We ran r²SCAN on Nb₄NiSe₈ [P6₃/mmc, #194] and found that its B0 is 68 GPa. When a substitutional niobium impurity at the indium site in In₂SrTe₂Se₂ [Cccm, #66] is calculated with the study of a defect in HSE06 (with r2SCAN+rVV10's lattice and size correction), the donor ionisation energy EC − ED calculated with HSE06 is 0.99 eV and the deepest defect level from the nearest band edge (HSE06) is 0.99 eV. When a dilute Hf solute in TiNbC2 [R-3m] is calculated with r²SCAN, the solution energy of Hf is -1.97 eV, the enthalpy of solution of Hf at saturation is 0.23 eV and the V(cell with one Hf solute) − V(pristine cell) is 4.8 Å3. We ran r2SCAN+rVV10 on Hg8Cd15PtSe16S8 [P1] (no spin) and found that its formation energy per atom is -0.50 eV atom⁻¹.